DFT results

| Formula | Space group | Method | Wulff shape elongation | Flatness of the minimum-surface-energy crystal shape | Percentage area of the main crystallographic form in the equilibrium habit [%] | Mean specific surface energy of the Wulff polyhedron [J/m2] | Formation energy at a particle size of 5 nm [eV/atom] | Particle sphericity from the Wulff construction |
|---|---|---|---|---|---|---|---|---|
| Hf₂SiC | P6₃/mmc | r²SCAN | 1.3 | 1 | 42 | 2.09 | -0.588 | 0.94 |